Task: estimate the EAM (force field) result for FePtNi10 (space group C2/m) (-2.4% uniaxial strain along [010]) (remark: without LO-TO splitting).
Answer: highest zone-center phonon 320 cm-1